Simulation summary

Within r2SCAN+rVV10, the reaction [C2H3O2]* + RuCpEt(CO)2 → [C2H3O2]Ru(C5H5)Et(CO)* + CO (RuCpEt(CO)2 = dicarbonyl(cyclopentadienyl)(ethyl)ruthenium) at a full inhibitor layer of acetic acid (bound by AcOH + OH* → C2H3O2* + H2O; 0.7 per nm²) on methylated amorphous SiO2 with 2.8 × 10¹⁴ Si-CH3/cm² and 1.4 × 10¹⁴ OH/cm² (SiOCH model) (1.45 nm² cell) (remark: not checked against measurements; one patch of a glass that a learned potential made; the slab may have a lower form) is found to have an E(adsorbed products) − E(separated reactants) of 1.43 eV and a reaction energy to the fully separated products, referenced to the separated reactants of 1.66 eV. A periodically ordered alloy containing 1 Sb_N per 8 N lattice sites in AlN [P63mc, hexagonal] (wurtzite structure, neutral Al8N7Sb cell of symmetry P3m1, in tension along [0001], other stresses relaxed) was studied in RPBE (remark: not checked against measurements; earlier instabilities weren't tested; the crystal gives way abruptly), where its ideal tensile strength σ_ideal at the first Cauchy stress maximum equals 18.4 GPa and its ε_eng at peak tensile stress equals 9.1 %. Within ωB97M-V//PBE0-D3(BJ), the gas-phase reaction GaH2(iPr) → GaH + C3H8 (remark: not checked against measurements) is found to have a ΔrH(298 K) of 30.7 kJ mol⁻¹, a reaction Gibbs energy, ΔrG, at T = 298 K and p = 1 bar of -6 kJ mol⁻¹, a reaction Gibbs energy, ΔrG, at T = 500 K and p = 1 bar of -32 kJ mol⁻¹ and a reaction Gibbs energy, ΔrG, at T = 700 K and p = 1 bar of -57 kJ mol⁻¹. Within r2SCAN meta-GGA, an O atom (bonded to 3 In; 3.88 Å from the defect) at an O vacancy holding two H (charge 0; as two H on metals; the missing O was bonded to 2 In and 1 Ga; nearest metals Ga at 1.9 Å, In at 2.3 Å, In at 2.3 Å, In at 3.5 Å and Zn at 4.0 Å) in underdense amorphous InGaZnO4 of density 4.75 g/cm³ (remark: such values missed their lab check; a learned potential made the glass) is found to have a nuclear quadrupole coupling constant C_Q of ¹⁷O of 4.16 MHz and an electric-field-gradient (EFG) asymmetry η of 0.43. Within transition-state theory on optB88-vdW//r2SCAN+rVV10, the reaction O-H* + Hf(MeCp)2Me(OMe) → O-Hf(MeCp)2Me* + MeOH (Hf(MeCp)2Me(OMe) = methoxo(methyl)bis(methylcyclopentadienyl)hafnium) on β-Si3N4(0001) with 6.0 OH/nm² and 6.0 NH/nm² (1.50 nm² cell, gas at 10 Pa) (remark: r2SCAN+rVV10 missed its lab check on sticking probabilities; the slab has a lower form) is found to have a log10 of the rate constant from the adsorbed state in s⁻¹ at 250 °C of 3.4. gaseous IrCl3 was studied in ωB97X-D3(BJ), where its permanent dipole moment equals 1.08 D. Within r2SCAN+rVV10, HF/a-Al2O3, clean amorphous surface (coverage 0.90 per nm², intact) (remark: one small patch, and a learned potential made the glass; at best metastable, as a reacted form is lower in r2SCAN+rVV10) is found to have a shortest F(adsorbate)-Al(surface) bond length of 2.06 Å, a length of the shortest F-H···O H-bond, measured from the adsorbate H atom to the acceptor of 1.53 Å and a maximum change in F–H bond length upon adsorption of 0.090 Å. Within LDA + Landauer transport, Mn solutes at the coherent Σ3 (112) twin, tilt axis [1-10], in bcc Mo (substituting for Mo, 2.74 solute atoms per nm²) (remark: the same calculation in r2SCAN missed its lab check on pure metals' clean boundaries; the functionals differ widely on the added resistance; what a magnetic solute adds depends strongly on the functional; the functionals differ on the solute's moment; may not be converged) is found to have a spin-resolved specific resistance (spin up) of 1.49 fΩ m² and a RA_↓ of 1.29 fΩ m². As in place of one Ru atom 4.2 Å below the Ru(0001) surface was studied in r2SCAN+rVV10 on rescaled rev-vdW-DF2 geometries (remark: the same calculation in rev-vdW-DF2 missed its lab check on pure metals), where its E_form(As_Ru) with respect to AsH3(g) − 3/2 H2(g) and solid Ru equals 0.19 eV. The reaction PH2C(CH3)3(g) → PHC(CH3)3* + H* (dissociative adsorption) at the two atoms of one dimer (bare Si and bare Si) on otherwise hydrogen-covered silicon (001)-(2×1) surface (2.36 nm² cell) was studied in r2SCAN+rVV10 (remark: this method missed its lab check on barriers), where its activation energy from the adsorbed state equals 0.59 eV, its ETS relative to separated reactants equals -1.04 eV and its reverse activation energy equals 1.59 eV. Within PBEsol + harmonic transition-state theory on rescaled r2SCAN geometries and vibrations, H diffusing interstitially in OsAl [Pm-3m, cubic] (no tunneling, under 1 bar of H2, as if the solution stayed dilute and no compound formed) (remark: not checked against measurements) is found to have a log10 permeability in atoms/(m·s) at 100 °C of 9.9, a log10 permeability in atoms/(m·s) at 400 °C of 14.2 and a log10 permeability in atoms/(m·s) at 800 °C of 16.1. An In atom (bonded to 5 O; 3.42 Å from the defect) at interstitial H (charge +1; as a hydroxyl; nearest metals Ga at 2.4 Å, In at 2.6 Å, In at 2.9 Å, In at 3.1 Å and In at 3.3 Å) in amorphous phase of In-Ga-Zn-O with 10:1:1 cation stoichiometry was studied in r2SCAN meta-GGA (remark: such values missed their lab check, which had only other elements; a learned potential made the glass; includes a lasting rearrangement of the glass), where its ¹¹⁵In C_Q equals 296 MHz and its electric-field-gradient (EFG) asymmetry η equals 0.24. Within HSE06 ΔSCF on r2SCAN+rVV10 geometries, a Ru atom (bonded to 10 C) of intact adsorbed (2,4-dimethylpentadienyl)(ethylcyclopentadienyl)ruthenium on hydroxylated monoclinic HfO2(-111) surface (2.3 terminal OH/nm², 2.3 bridging OH/nm²) (coverage 0.76 per nm²) (remark: its lab check passed, but had no case like this; its calibration, in a metal, may not carry over; less sure for a transition metal in a compound) is found to have a Ru 3d5/2 core-level binding energy (CLBE, from the surface's pre-adsorption vacuum level, aligned to one measured peak) of 285.64 eV. Within DFT (PBEsol), La,Sc-codoped polar orthorhombic (Pca2_1) HfO2 with La on 3.12% and Sc on 3.12% of the cation sites and compensating vacancies on 1.56% of the O sites (stress-free, one quasi-random Hf30LaScO63 cell, single domain, axis 1 the long one and 3 along the polarization as counted from fluorite) (remark: not checked against measurements) is found to have an elastic constant C11 of 372 GPa, an elastic constant C22 of 370 GPa, an elastic constant C33 of 370 GPa, an elastic constant C23 of 122 GPa, an elastic constant C13 of 114 GPa and an elastic constant C12 of 144 GPa. Within r2SCAN+rVV10, the 180° polarization domain wall on (31-40) in wurtzite-structure MgSe (an IDB* with a kink every 3½ cells, whose step moves those kinks, at +3% biaxial strain across the polar axis) (remark: not checked against measurements) is found to have a domain wall formation energy per unit area of 68.1 mJ/m², a Peierls energy barrier for one-step translation of the whole domain wall of 32.3 mJ/m², a depinning field for rigid motion of the whole domain wall at 0 K of 15 MV/cm and a polarization change across the domain wall of 89.6 μC cm⁻². Within B3LYP-D4/C-PCM, the second transition state in the aqueous cleavage of the Si-N bond of Si(NH2)2(OH)-NHSiH3 (a cluster model of silicon nitride) by F⁻ with NH4⁺ (3 further explicit waters, etchant at 1 mol/L, its parts already together, associative path; at this point: H transfer) is found to have an internuclear distance of the scissile Si–N bond to the leaving group of 1.741 Å and an absolute value of the imaginary frequency of 1074 cm^-1. Within ωB97M(2)//PBE0-D3(BJ), the gas-phase reaction GaH3(NCMe) → GaH3 + MeCN (NCMe: acetonitrile) (remark: this method missed its lab check) is found to have a bond dissociation energy at 298 K (as an enthalpy) of 57.3 kJ mol⁻¹. Within DFT (PBEsol), interstitial N at the coincidence interface of B20 CoSi(001) with Ta-terminated WC-type TaN(0001) (one solute atom per 1.54 nm², matched at 8:21 surface cells, rotated by 0°, TaN strained by -0.5% and -1.5%) (remark: not checked against measurements; an idealized interface, with no sites tried inside the TaN; the interface was relaxed in a higher electronic state) is found to have a ground-state-site segregation energy from an interstitial site in bulk CoSi (negative if energetically favourable) of -3.85 eV. the reaction C2* → 2 C* on Si-terminated tetragonal MoSi2(112) was studied in harmonic transition-state theory on optB88-vdW//rev-vdW-DF2 (remark: the same calculation in rev-vdW-DF2 missed its lab check on barriers; the surface itself rearranges; a much lower path may exist), where its log10 k_fwd (s⁻¹) at 200 °C equals -7.4, its log10 k_fwd (s⁻¹) at 300 °C equals -3.8, its log10 k_fwd (s⁻¹) at 400 °C equals -1.3 and its base-10 logarithm of the per-site reverse rate constant in s⁻¹ at 300 °C and unit coverages equals 0.0. the reaction Ti(N(CH3)2)(NH2)* → Ti(N(CH3)2)(NH)* + H* on N/Ti-terminated TiN(100) was studied in rev-vdW-DF2 (remark: this method puts whole depositions too far uphill), where its reaction energy relative to isolated adsorbed species, without coadsorbate interactions equals 0.71 eV. Interstitial helium at an intrinsic stacking fault on the (111) plane of ZnSe [F-43m, cubic] (charge 0) was studied in r2SCAN meta-GGA (remark: not checked against measurements), where its E_seg at the most favorable fault site, negative for attraction to the fault equals -0.140 eV. the gas-phase dissociative ionization e⁻ + AlHMeCl → AlHCl⁺ + CH3 + 2 e⁻ was studied in CCSD(T)//ωB97X-D3(BJ) (remark: not checked against measurements), where its thermodynamic threshold (T = 0 K) equals 10.95 eV. Within HSE06 on r2SCAN geometries, a Zn atom (neighbours O at 1.91, 2.00 and 2.04 Å; nearest metal In at 3.05 Å; 1.99 Å from the defect) at an O vacancy (charge +1; the missing O was bonded to 1 In and 2 Zn; nearest metals In at 2.0 Å, Zn at 2.0 Å, Zn at 2.5 Å, In at 3.4 Å and In at 3.4 Å) in amorphous phase of In-Ga-Zn-O with 1:3:2 cation stoichiometry (remark: a learned potential made the glass; this form is never the stable one in HSE06) is found to have an atomic s spin population ρs in the PAW sphere of 0.031 electrons, a p-projected spin density integrated over the atomic PAW sphere of 0.029 electrons and a nd↑ − nd↓ in the atom's PAW sphere of 0.007 electrons. SiC adsorbed on Al/Sc-terminated Al3Sc(111) was studied in rev-vdW-DF2 (remark: this method missed its lab check), where its formation energy E_f with respect to gaseous CH4, SiH4 and H2 equals 1.83 eV.